Relaxed structures from a DFT study of these cases:
- an N vacancy with added 2 F near the interface of Si3N4 on the polar faces of GaN
- an N vacancy near the interface of Si3N4 on the polar faces of GaN

They can include metastable forms and reference structures, such as a clean host or a free molecule. Learned potentials proposed many of the starting structures, and made any amorphous part.

A periodic cell (F2Ga75H21N145Si50, charge +1), relaxed in r2SCAN:
293
Lattice="11.4786 0 0 -0.4415 11.4701 0 -0.2932 -0.2245 23.9293" pbc="T T T"
H 7.25 10.29 0.025
N 10.162 1.229 0.444
N 0.035 6.629 0.548
N 9.187 4.403 0.689
N 1.686 0.43 0.843
N 6.995 1.963 0.795
N 3.84 2.712 0.839
N 0.765 3.564 0.838
N 6.134 4.98 0.766
N 2.168 8.855 0.833
N 10.54 9.632 0.786
N 4.305 11.089 0.781
N 3.057 5.776 0.866
N 8.306 7.354 0.933
N 5.268 8.079 0.895
N 7.42 10.4 1.014
Ga 8.74 2.495 1.244
Ga 10.136 7.838 1.35
Ga 9.235 10.97 1.314
Ga 6.531 0.271 1.441
Ga 0.404 1.678 1.357
Ga 5.693 3.168 1.401
Ga 10.955 4.874 1.417
Ga 4.753 6.262 1.408
Ga 1.785 7.029 1.366
Ga 0.842 10.181 1.384
Ga 3.374 0.899 1.451
Ga 2.585 4.085 1.462
Ga 7.848 5.559 1.46
Ga 3.918 9.337 1.489
Ga 7 8.612 1.564
N 0.355 1.741 3.338
N 8.797 2.498 3.264
N 10.97 4.833 3.339
N 10.105 7.845 3.318
N 9.222 10.935 3.299
N 6.533 0.194 3.398
N 3.473 0.945 3.403
N 5.652 3.256 3.362
N 2.57 4.003 3.408
N 7.875 5.547 3.385
N 4.812 6.318 3.381
N 1.692 7.089 3.356
N 3.908 9.362 3.411
N 0.813 10.121 3.363
N 7.002 8.611 3.472
Ga 7.012 1.994 3.948
Ga 1.68 0.45 3.981
Ga 10.092 1.234 3.988
Ga 3.898 2.732 4.019
Ga 0.803 3.509 3.993
Ga 9.216 4.259 3.966
Ga 6.093 5.025 4.004
Ga 3.024 5.807 3.979
Ga -0.051 6.601 4.015
Ga 8.351 7.333 4.017
Ga 2.121 8.862 4.018
Ga 10.531 9.646 3.974
Ga 7.457 10.43 4
Ga 4.344 11.156 4.048
Ga 5.225 8.081 4.053
N 7.005 1.987 5.924
N 9.224 4.261 5.918
N 6.099 5.025 5.947
N 10.528 9.645 5.944
N 1.683 0.457 5.958
N 10.093 1.218 5.958
N 3.894 2.741 5.971
N 0.806 3.513 5.954
N 3.021 5.808 5.952
N -0.067 6.583 5.971
N 8.338 7.34 5.977
N 5.22 8.094 5.994
N 2.127 8.877 5.972
N 7.456 10.419 5.96
N 4.342 11.158 5.994
Ga 7.875 5.518 6.51
Ga 6.555 0.212 6.589
Ga 3.443 0.964 6.608
Ga 0.379 1.733 6.617
Ga 8.761 2.484 6.575
Ga 5.664 3.235 6.577
Ga 2.574 4.024 6.592
Ga 10.978 4.788 6.587
Ga 4.784 6.297 6.598
Ga 1.714 7.088 6.592
Ga 10.11 7.879 6.594
Ga 6.989 8.639 6.556
Ga 3.889 9.374 6.607
Ga 0.809 10.154 6.618
Ga 9.218 10.91 6.612
N 7.866 5.515 8.442
N 8.753 2.49 8.535
N 5.652 3.223 8.53
N 1.712 7.098 8.542
N 6.988 8.642 8.526
N 6.544 0.196 8.555
N 3.443 0.965 8.563
N 0.388 1.737 8.595
N 2.571 4.025 8.555
N 10.985 4.802 8.553
N 4.793 6.288 8.558
N 10.088 7.904 8.586
N 3.89 9.361 8.551
N 0.814 10.153 8.595
N 9.219 10.908 8.585
Ga 8.298 7.321 8.919
Ga 9.199 4.291 9.106
Ga -0.055 6.609 9.141
Ga 5.221 8.086 9.142
Ga 10.089 1.235 9.188
Ga 6.983 1.979 9.18
Ga 3.882 2.746 9.204
Ga 0.829 3.523 9.239
Ga 6.11 4.99 9.157
Ga 3.009 5.802 9.191
Ga 2.134 8.871 9.224
Ga 7.445 10.419 9.188
Ga 4.315 11.148 9.171
Ga 1.71 0.455 9.275
Ga 10.555 9.702 9.311
F 7.4 6.789 10.622
N 9.174 4.357 11.042
N 10.069 1.267 11.128
N 6.009 4.852 11.126
N 3.001 5.806 11.141
N -0.049 6.673 11.07
N 5.215 8.073 11.086
F 8.779 8.319 11.097
N 4.273 11.112 11.113
N 6.983 1.974 11.155
N 3.839 2.745 11.159
N 0.802 3.565 11.237
N 2.146 8.854 11.188
N 7.417 10.47 11.162
N 1.742 0.493 11.253
N 10.694 9.902 11.37
Ga 6.46 0.195 11.723
Ga 8.773 2.551 11.691
Ga 10.94 4.904 11.657
Ga 4.785 6.245 11.704
Ga 6.897 8.729 11.733
Ga 0.353 1.742 11.849
Ga 5.585 3.133 11.796
Ga 7.705 5.328 11.805
Ga 1.719 7.06 11.825
Ga 3.918 9.31 11.759
Ga 3.488 0.982 11.869
Ga 2.585 4.059 11.926
Ga 10.459 8.099 11.887
Ga 9.146 11.038 11.889
Ga 1.029 10.211 12.038
H 3.765 1.113 13.447
H 0.21 1.532 13.384
N 8.951 2.963 13.543
N 7.009 8.246 13.541
N 6.109 -0.008 13.556
N 10.826 5.203 13.592
N 8.138 5.788 13.58
N 5.042 6.083 13.594
N 1.424 7.143 13.745
N 10.051 7.826 13.673
N 4.084 8.678 13.745
N 2.951 4.279 13.799
N 9.039 0.002 13.933
N 5.566 3.107 13.872
H 0.016 4.524 13.997
N 1.613 9.837 13.97
H 6.544 3.348 14.073
Si 9.194 4.574 14.084
Si 8.435 7.431 14.128
H 4.299 9.61 14.136
Si 5.508 7.592 14.19
Si -0.172 6.818 14.309
Si 4.558 4.636 14.359
H 0.458 2.651 14.462
Si 2.412 8.348 14.493
H 9.34 10.98 14.488
Si 5.595 1.316 14.593
Si 6.973 11.185 14.625
Si 8.843 1.724 14.714
N 0.558 3.399 15.154
N 7.265 1.378 15.278
Si 2.183 3.899 15.275
Si 0.912 10.601 15.262
N 1.526 0.808 15.508
N 9.216 4.336 15.746
N 10.683 10.638 15.675
N 3.378 2.731 15.847
N 8.481 7.845 15.838
N 4.662 0.447 15.911
N 10.104 1.837 15.906
N 5.713 7.644 15.894
N 6.606 10.164 15.918
N -0.369 6.773 16.035
N 4.719 4.825 16.084
Si 10.625 3.457 16.182
N 2.822 8.034 16.171
Si -0.098 0.799 16.286
Si 3.025 1.172 16.287
H 9.053 5.117 16.37
N 1.962 5.249 16.401
Si 7.056 8.581 16.444
Si 9.814 7.576 16.903
Si 4.394 7.917 16.902
N 1.302 10.019 16.897
Si 5.285 10.854 16.925
Si 4.549 3.334 16.985
H 6.44 2.059 17.072
Si 3.459 5.387 17.206
Si 0.515 5.736 17.176
Si -0.353 10.19 17.3
N 4.265 9.565 17.529
N 11.082 4.199 17.622
Si 2.525 9.159 17.611
N 5.706 2.353 17.721
H 6.82 6.033 17.838
N 2.597 1.348 17.93
N 10.309 8.907 17.937
N -0.139 0.308 18.002
N 9.403 6.425 18.088
N 4.084 6.689 18.1
N 6.864 0.11 18.17
N 3.505 3.994 18.197
N 7.101 8.757 18.151
H 2.058 0.605 18.349
N 0.614 6.739 18.599
H 8.738 2.13 18.678
Si 7.933 5.979 18.8
Si 2.68 2.725 18.941
Si 7.383 10.352 18.883
N 9.651 2.194 19.122
Si 10.068 3.874 19.064
Si 5.92 1.265 19.156
N 8.363 4.415 19.34
N 2.119 8.841 19.338
Si 10.371 0.675 19.424
Si 10.573 6.502 19.38
N 8.989 10.662 19.503
Si 10.118 9.287 19.647
Si 6.512 8.116 19.724
Si 4.29 6.267 19.831
N 4.985 -0.076 19.95
N 1.307 3.021 19.968
Si 1.616 7.261 19.953
N 3.826 2.29 20.118
N 10.935 4.968 20.082
N 5.438 4.891 20.168
N 7.507 6.851 20.25
N 2.577 5.853 20.274
N 9.905 7.762 20.32
N 4.904 7.915 20.273
N 6.649 9.745 20.317
N 6.411 2.463 20.372
Si 7.124 4.027 20.442
N 2.15 0.313 20.507
Si 1.134 4.646 20.62
N -0.019 9.881 20.594
Si 1.727 10.058 20.586
Si 3.784 0.731 20.797
Si 4.905 3.358 20.76
Si 4.788 9.727 20.807
N 10.996 0.927 21.137
Si 1.137 1.59 21.058
H -0.38 10.693 21.113
Si 8.701 7.365 21.476
H 0.172 8.227 21.526
N 0.713 7.363 21.568
N 3.145 9.87 21.677
Si 7.267 10.089 21.92
N 8.369 0.28 22.144
N 7.369 4.296 22.178
N 0.781 4.825 22.327
N 8.212 8.74 22.324
N 4.522 3.631 22.416
N 9.553 6.021 22.367
N 5.537 10.141 22.406
H 7.566 0.822 22.485
N 4.084 0.933 22.473
Si 9.808 1.253 22.5
N 1.68 2.294 22.54
N 10.126 3.028 22.521
H 5.499 6.117 22.565
Si -0.156 6.233 22.655
Si 8.975 4.391 22.84
Si 5.791 4.72 22.945
Si 3.433 2.4 23.047
Si 0.385 3.346 23.045
Si 4.057 10.822 22.96
H 1.931 8.628 23.74
H 10.174 9.39 23.694
H 5.018 7.912 23.805
H 7.958 7.285 23.851

A periodic cell (F2Ga75H21N145Si50, charge +1), relaxed in HSE06:
293
Lattice="11.4786 0 0 -0.4415 11.4701 0 -0.2932 -0.2245 23.9293" pbc="T T T"
H 7.246 10.291 0.024
N 10.164 1.232 0.444
N 0.032 6.63 0.539
N 9.186 4.404 0.685
N 6.998 1.966 0.815
N 3.844 2.715 0.835
N 0.766 3.567 0.833
N 6.136 4.982 0.76
N 2.173 8.859 0.828
N 10.542 9.635 0.786
N 4.309 11.089 0.775
N 1.691 0.434 0.858
N 3.062 5.778 0.884
N 8.309 7.358 0.933
N 5.272 8.08 0.899
N 7.421 10.401 1.011
Ga 8.744 2.5 1.243
Ga 10.138 7.84 1.345
Ga 9.234 10.973 1.308
Ga 6.533 0.271 1.44
Ga 3.383 0.902 1.444
Ga 0.408 1.683 1.35
Ga 5.695 3.174 1.399
Ga 10.955 4.876 1.405
Ga 4.76 6.263 1.408
Ga 1.786 7.032 1.352
Ga 0.846 10.182 1.38
Ga 2.587 4.083 1.456
Ga 7.849 5.561 1.452
Ga 3.922 9.34 1.486
Ga 7.004 8.615 1.563
N 0.361 1.745 3.33
N 8.802 2.506 3.266
N 10.972 4.834 3.33
N 1.699 7.093 3.342
N 10.109 7.847 3.316
N 9.225 10.941 3.293
N 6.539 0.198 3.399
N 3.485 0.949 3.398
N 5.661 3.263 3.366
N 2.577 4.003 3.403
N 7.88 5.551 3.382
N 4.823 6.321 3.385
N 3.917 9.367 3.408
N 0.821 10.124 3.357
N 7.008 8.614 3.472
Ga 7.019 1.998 3.944
Ga 1.69 0.455 3.964
Ga 10.099 1.241 3.976
Ga 3.908 2.735 4.013
Ga 0.809 3.511 3.982
Ga 9.219 4.266 3.965
Ga 6.104 5.03 4.008
Ga 3.03 5.81 3.962
Ga -0.041 6.6 3.995
Ga 8.354 7.335 4.01
Ga 2.129 8.864 4.007
Ga 10.537 9.652 3.959
Ga 7.462 10.434 3.993
Ga 4.351 11.159 4.048
Ga 5.231 8.087 4.05
N 1.699 0.463 5.941
N 10.102 1.228 5.942
N 7.016 1.988 5.928
N 0.818 3.516 5.942
N 9.222 4.272 5.925
N 3.032 5.813 5.937
N -0.05 6.581 5.948
N 10.535 9.652 5.925
N 3.911 2.745 5.967
N 6.115 5.032 5.96
N 8.342 7.343 5.978
N 5.23 8.102 5.995
N 2.14 8.877 5.958
N 7.46 10.421 5.953
N 4.354 11.161 5.997
Ga 7.885 5.529 6.527
Ga 10.13 7.877 6.547
Ga 6.995 8.648 6.547
Ga 6.567 0.214 6.594
Ga 3.455 0.968 6.603
Ga 0.39 1.734 6.6
Ga 8.773 2.487 6.574
Ga 5.678 3.238 6.577
Ga 2.589 4.029 6.573
Ga 10.988 4.789 6.567
Ga 4.787 6.304 6.587
Ga 1.726 7.091 6.579
Ga 3.894 9.38 6.607
Ga 0.824 10.159 6.591
Ga 9.223 10.922 6.588
N 8.772 2.497 8.536
N 5.678 3.237 8.537
N 2.598 4.033 8.531
N 10.992 4.797 8.523
N 7.881 5.551 8.504
N 4.8 6.301 8.547
N 1.725 7.099 8.53
N 10.112 7.88 8.524
N 7.004 8.642 8.541
N 9.224 10.92 8.546
N 6.567 0.193 8.568
N 3.464 0.969 8.56
N 0.403 1.737 8.571
N 3.895 9.363 8.555
N 0.826 10.152 8.554
Ga 8.336 7.348 8.855
Ga 9.225 4.287 9.116
Ga 6.117 5.013 9.137
Ga -0.035 6.589 9.114
Ga 5.226 8.094 9.135
Ga 10.113 1.23 9.19
Ga 7.006 1.982 9.181
Ga 3.9 2.753 9.196
Ga 0.853 3.527 9.197
Ga 3.019 5.807 9.187
Ga 2.127 8.877 9.228
Ga 10.552 9.673 9.211
Ga 7.479 10.423 9.204
Ga 4.332 11.149 9.173
Ga 1.719 0.447 9.253
N -0.039 6.617 11.042
F 8.292 7.328 10.992
N 10.11 1.256 11.132
N 9.208 4.346 11.051
N 6.128 4.985 11.097
N 3.025 5.818 11.138
N 5.247 8.064 11.082
N 10.533 9.681 11.149
N 4.311 11.099 11.113
N 1.743 0.454 11.214
N 7.012 1.979 11.155
N 3.897 2.769 11.155
N 0.854 3.582 11.158
N 2.116 8.864 11.194
N 7.502 10.419 11.19
Ga 6.502 0.191 11.735
Ga 8.808 2.53 11.711
Ga 10.987 4.856 11.656
Ga 4.797 6.261 11.719
Ga 3.497 0.969 11.839
Ga 0.41 1.759 11.818
Ga 5.648 3.192 11.782
Ga 7.81 5.398 11.808
Ga 1.717 7.065 11.823
Ga 10.375 7.969 11.801
Ga 6.838 8.781 11.806
Ga 3.889 9.308 11.763
Ga 2.603 4.062 11.917
Ga 9.289 11.016 11.954
Ga 0.884 10.201 12.073
F -0.541 11.112 13.145
H 0.433 1.933 13.337
H 3.756 1.121 13.429
N 6.096 0.008 13.558
N 8.934 2.952 13.559
N 10.824 5.179 13.59
N 8.131 5.772 13.616
N 5.037 6.064 13.601
N 10.017 7.793 13.612
N 6.992 8.221 13.567
N 1.411 7.125 13.74
N 4.078 8.652 13.745
N 2.929 4.278 13.8
N 5.555 3.122 13.854
N 8.972 0.025 13.994
H 0.007 4.513 14.025
N 1.615 9.796 13.997
H 6.522 3.359 14.098
Si 9.194 4.557 14.1
H 4.284 9.58 14.143
Si 8.423 7.416 14.15
Si 5.489 7.568 14.212
Si -0.188 6.806 14.29
Si 4.534 4.621 14.363
H 0.449 2.681 14.492
Si 2.397 8.333 14.508
H 9.285 11.003 14.516
Si 5.555 1.328 14.59
Si 8.809 1.724 14.747
Si 6.932 11.215 14.662
N 0.546 3.413 15.203
Si 0.858 10.586 15.243
N 7.21 1.406 15.304
Si 2.17 3.906 15.288
N 1.487 0.796 15.51
N 10.652 10.616 15.738
N 3.361 2.722 15.837
N 9.21 4.331 15.759
N 8.48 7.864 15.843
N 4.631 0.444 15.906
N 10.084 1.836 15.929
N 5.707 7.634 15.909
N 6.566 10.165 15.926
N -0.391 6.778 16.02
N 4.693 4.811 16.086
Si 10.611 3.451 16.208
N 2.819 8.02 16.183
Si -0.124 0.782 16.299
Si 2.988 1.162 16.281
H 9.048 5.114 16.377
N 1.951 5.255 16.414
Si 7.042 8.589 16.445
Si 9.812 7.59 16.912
Si 4.387 7.914 16.916
N 1.3 10.027 16.899
Si 5.256 10.857 16.93
Si 4.52 3.318 16.986
H 6.399 2.034 17.063
Si 3.447 5.384 17.214
Si 0.493 5.738 17.174
Si -0.34 10.194 17.338
N 4.25 9.559 17.534
N 11.061 4.214 17.638
Si 2.514 9.156 17.603
N 5.674 2.334 17.719
H 6.813 6.043 17.847
N 2.574 1.354 17.927
N -0.136 0.316 18.03
N 10.318 8.903 17.96
N 9.398 6.433 18.091
N 4.082 6.681 18.107
N 6.84 0.109 18.173
N 3.493 3.99 18.202
N 7.094 8.761 18.153
H 2.018 0.621 18.338
N 0.604 6.741 18.594
H 8.719 2.147 18.745
Si 7.931 5.988 18.804
Si 2.67 2.72 18.945
Si 7.369 10.358 18.882
N 9.651 2.206 19.14
Si 10.062 3.886 19.076
Si 5.896 1.269 19.154
N 8.359 4.425 19.348
N 2.111 8.839 19.337
Si 10.366 0.68 19.436
Si 10.567 6.512 19.383
N 8.976 10.668 19.507
Si 6.504 8.119 19.722
Si 10.106 9.292 19.655
Si 4.282 6.269 19.832
Si 1.606 7.26 19.943
N 4.978 -0.078 19.953
N 1.302 3.026 19.975
N 3.821 2.282 20.117
N 10.932 4.98 20.091
N 5.429 4.895 20.181
N 2.568 5.855 20.271
N 7.498 6.853 20.252
N 9.893 7.767 20.329
N 4.897 7.919 20.271
N 6.641 9.747 20.316
N 6.401 2.473 20.361
Si 7.11 4.04 20.441
N 2.14 0.313 20.506
Si 1.131 4.655 20.618
N -0.024 9.883 20.597
Si 1.721 10.057 20.578
Si 3.774 0.722 20.8
Si 4.899 3.354 20.757
Si 4.784 9.733 20.802
N 10.995 0.926 21.15
Si 1.134 1.594 21.058
H -0.378 10.697 21.114
Si 8.689 7.365 21.476
H 0.156 8.219 21.503
N 0.698 7.357 21.551
N 3.143 9.882 21.67
Si 7.264 10.087 21.915
N 8.373 0.273 22.154
N 7.365 4.295 22.176
N 0.778 4.827 22.327
N 8.196 8.735 22.328
N 4.52 3.626 22.413
N 9.543 6.021 22.367
N 5.534 10.142 22.4
H 7.568 0.819 22.479
N 4.076 0.933 22.474
Si 9.81 1.252 22.505
N 1.679 2.297 22.541
N 10.123 3.028 22.526
H 5.489 6.114 22.563
Si -0.168 6.229 22.64
Si 8.971 4.391 22.837
Si 5.788 4.716 22.936
Si 3.43 2.401 23.042
Si 0.382 3.348 23.04
Si 4.057 10.824 22.952
H 1.938 8.638 23.737
H 10.177 9.392 23.696
H 5.024 7.913 23.811
H 7.963 7.295 23.853

A periodic cell (F2Ga75H21N145Si50, charge +1), relaxed in HSE06:
293
Lattice="11.4786 0 0 -0.4415 11.4701 0 -0.2932 -0.2245 23.9293" pbc="T T T"
H 7.252 10.288 0.027
N 10.164 1.232 0.448
N 0.034 6.633 0.54
N 9.188 4.406 0.688
N 6.998 1.967 0.82
N 3.844 2.714 0.837
N 0.767 3.569 0.835
N 6.137 4.982 0.763
N 2.172 8.86 0.834
N 10.542 9.637 0.793
N 4.308 11.087 0.775
N 1.69 0.435 0.863
N 3.062 5.78 0.889
N 8.309 7.359 0.937
N 5.274 8.081 0.905
N 7.422 10.401 1.015
Ga 8.744 2.501 1.248
Ga 9.235 10.974 1.315
Ga 6.533 0.271 1.442
Ga 3.382 0.902 1.448
Ga 0.408 1.685 1.356
Ga 5.695 3.175 1.404
Ga 10.957 4.878 1.41
Ga 4.761 6.263 1.412
Ga 1.785 7.033 1.359
Ga 10.139 7.841 1.351
Ga 0.845 10.184 1.388
Ga 2.587 4.083 1.46
Ga 7.85 5.563 1.458
Ga 3.922 9.339 1.491
Ga 7.005 8.616 1.571
N 0.358 1.748 3.337
N 8.802 2.509 3.271
N 10.971 4.838 3.336
N 10.107 7.85 3.322
N 9.223 10.943 3.3
N 6.538 0.199 3.401
N 3.482 0.95 3.402
N 5.66 3.265 3.369
N 2.575 4.005 3.406
N 7.88 5.554 3.388
N 4.822 6.322 3.389
N 1.696 7.096 3.351
N 3.914 9.368 3.414
N 0.818 10.126 3.365
N 7.009 8.616 3.48
Ga 7.018 1.999 3.948
Ga 1.687 0.457 3.973
Ga 10.096 1.243 3.985
Ga 3.906 2.737 4.017
Ga 0.807 3.514 3.988
Ga 9.218 4.268 3.972
Ga 6.103 5.031 4.014
Ga 3.029 5.811 3.966
Ga -0.045 6.605 4.006
Ga 8.356 7.337 4.02
Ga 2.126 8.867 4.016
Ga 10.534 9.655 3.969
Ga 7.461 10.437 4.002
Ga 5.229 8.088 4.055
Ga 4.35 11.162 4.051
N 7.014 1.992 5.931
N 0.812 3.521 5.948
N 9.22 4.275 5.934
N 3.028 5.815 5.94
N 10.531 9.657 5.936
N 1.692 0.465 5.952
N 10.097 1.229 5.951
N 3.908 2.748 5.97
N 6.115 5.035 5.965
N -0.058 6.59 5.961
N 8.344 7.348 5.99
N 5.227 8.103 5.998
N 2.133 8.882 5.968
N 7.458 10.425 5.962
N 4.351 11.165 5.998
Ga 7.883 5.534 6.536
Ga 6.562 0.218 6.598
Ga 3.451 0.972 6.606
Ga 0.383 1.739 6.609
Ga 8.77 2.49 6.584
Ga 5.675 3.241 6.582
Ga 2.586 4.032 6.578
Ga 10.984 4.796 6.577
Ga 4.784 6.306 6.592
Ga 1.723 7.093 6.584
Ga 10.127 7.89 6.573
Ga 6.992 8.65 6.554
Ga 3.892 9.383 6.607
Ga 0.815 10.162 6.608
Ga 9.22 10.924 6.605
N 8.768 2.5 8.546
N 5.675 3.24 8.541
N 2.593 4.034 8.535
N 10.987 4.81 8.533
N 7.879 5.559 8.513
N 4.795 6.3 8.55
N 1.72 7.098 8.534
N 6.997 8.643 8.543
N 6.558 0.199 8.567
N 3.457 0.973 8.561
N 0.391 1.744 8.579
N 10.108 7.909 8.563
N 3.894 9.365 8.552
N 0.812 10.154 8.578
N 9.215 10.922 8.566
Ga 8.333 7.356 8.872
Ga 9.22 4.292 9.123
Ga 6.114 5.014 9.143
Ga -0.041 6.604 9.128
Ga 5.221 8.092 9.137
Ga 10.103 1.231 9.211
Ga 7.001 1.984 9.19
Ga 3.897 2.756 9.201
Ga 0.847 3.535 9.2
Ga 3.016 5.807 9.192
Ga 2.13 8.875 9.219
Ga 7.461 10.426 9.207
Ga 4.324 11.152 9.175
Ga 1.713 0.457 9.253
Ga 10.542 9.707 9.279
F 8.297 7.347 11.003
N 9.205 4.353 11.055
N 6.127 4.981 11.103
N 3.022 5.814 11.144
N -0.047 6.644 11.058
N 5.244 8.053 11.081
N 4.291 11.099 11.11
N 1.726 0.462 11.207
N 10.098 1.244 11.153
N 7.008 1.977 11.163
N 3.893 2.769 11.156
N 0.847 3.593 11.162
N 2.13 8.849 11.176
N 7.463 10.411 11.179
N 10.532 9.764 11.267
Ga 6.477 0.192 11.749
Ga 8.804 2.533 11.723
Ga 10.979 4.871 11.661
Ga 4.794 6.254 11.726
Ga 3.48 0.972 11.849
Ga 0.395 1.771 11.806
Ga 5.644 3.186 11.79
Ga 7.808 5.399 11.815
Ga 1.72 7.063 11.831
Ga 10.392 8.008 11.837
Ga 6.831 8.77 11.806
Ga 3.897 9.305 11.767
Ga 2.601 4.058 11.922
Ga 0.943 10.192 12.041
Ga 9.163 11.048 12.045
H 0.373 1.94 13.326
H 3.645 1.103 13.425
F -0.204 11.119 13.489
N 6.046 -0.016 13.563
N 8.957 2.957 13.563
N 10.83 5.185 13.595
N 8.147 5.778 13.616
N 5.051 6.045 13.606
N 10.037 7.808 13.644
N 7.005 8.213 13.568
N 4.108 8.626 13.743
N 2.93 4.27 13.806
N 1.424 7.121 13.751
N 8.945 0.047 13.869
N 5.557 3.102 13.868
H 0.012 4.515 14.024
N 1.71 9.776 13.954
H 6.525 3.342 14.107
Si 9.199 4.555 14.107
H 4.314 9.56 14.13
Si 8.437 7.417 14.155
Si 5.507 7.549 14.217
Si -0.172 6.798 14.301
Si 4.537 4.604 14.367
H 0.44 2.685 14.49
Si 2.433 8.32 14.512
Si 5.606 1.309 14.617
Si 6.971 11.194 14.587
Si 8.847 1.646 14.673
Si 0.768 10.669 14.982
N 0.538 3.413 15.204
H 9.761 10.475 15.249
N 7.247 1.375 15.293
Si 2.168 3.896 15.293
N 1.462 0.801 15.531
N 3.343 2.706 15.849
N 9.205 4.342 15.767
N 8.497 7.878 15.846
N 10.629 10.62 15.76
N 4.644 0.452 15.914
N 10.086 1.822 15.925
N 5.72 7.623 15.915
N 6.592 10.165 15.896
N -0.383 6.767 16.029
N 4.693 4.795 16.088
Si 10.595 3.448 16.201
N 2.832 8.001 16.184
Si 2.99 1.137 16.286
Si -0.097 0.838 16.355
H 9.066 5.131 16.383
N 1.955 5.245 16.421
Si 7.047 8.596 16.438
N 1.297 10.04 16.796
Si 9.821 7.575 16.918
Si 4.398 7.911 16.925
Si 5.28 10.855 16.904
Si 4.515 3.303 16.985
H 6.414 2.04 17.063
Si 3.455 5.377 17.215
Si 0.497 5.724 17.177
Si -0.271 10.173 17.361
Si 2.504 9.183 17.54
N 4.254 9.568 17.508
N 11.058 4.201 17.636
N 5.684 2.335 17.718
H 6.816 6.035 17.846
N 2.583 1.344 17.933
N -0.112 0.299 18.038
N 10.332 8.904 17.951
N 9.399 6.428 18.097
N 4.098 6.671 18.108
N 7.098 8.763 18.149
N 6.85 0.106 18.166
N 3.498 3.983 18.206
H 2.089 0.593 18.387
N 0.602 6.731 18.594
H 8.749 2.125 18.687
Si 7.93 5.979 18.806
Si 2.673 2.717 18.948
Si 7.372 10.356 18.879
Si 5.907 1.263 19.146
N 9.66 2.192 19.129
Si 10.065 3.877 19.077
N 2.102 8.854 19.298
Si 10.372 0.672 19.446
N 8.363 4.417 19.35
Si 10.569 6.504 19.389
N 8.983 10.663 19.499
Si 6.508 8.118 19.718
Si 10.107 9.287 19.65
Si 4.288 6.266 19.83
N 4.983 -0.077 19.95
Si 1.611 7.268 19.924
N 1.303 3.027 19.975
N 3.816 2.281 20.127
N 10.933 4.972 20.093
N 5.434 4.891 20.185
N 2.571 5.861 20.266
N 7.499 6.852 20.252
N 9.893 7.766 20.326
N 4.901 7.92 20.266
N 6.646 9.746 20.315
N 6.402 2.466 20.361
Si 7.114 4.032 20.443
N 2.143 0.313 20.504
Si 1.135 4.658 20.618
N -0.021 9.884 20.582
Si 1.726 10.056 20.56
Si 3.779 0.719 20.801
Si 4.902 3.35 20.758
Si 4.787 9.732 20.796
Si 1.139 1.596 21.06
H -0.374 10.691 21.11
N 10.999 0.925 21.151
N 0.701 7.359 21.541
Si 8.689 7.364 21.476
H 0.156 8.219 21.494
N 3.145 9.88 21.657
Si 7.264 10.086 21.916
N 8.375 0.272 22.153
N 7.368 4.292 22.178
N 0.782 4.828 22.327
N 8.198 8.735 22.328
N 4.526 3.621 22.416
N 9.547 6.022 22.367
N 5.534 10.139 22.398
H 7.567 0.825 22.455
N 4.076 0.928 22.476
Si 9.811 1.252 22.511
N 1.681 2.297 22.543
N 10.126 3.028 22.528
H 5.488 6.11 22.565
Si -0.163 6.232 22.639
Si 8.974 4.391 22.84
Si 5.791 4.714 22.938
Si 3.433 2.398 23.044
Si 0.384 3.35 23.042
Si 4.057 10.819 22.951
H 1.934 8.639 23.744
H 10.177 9.393 23.703
H 5.028 7.914 23.817
H 7.963 7.296 23.858
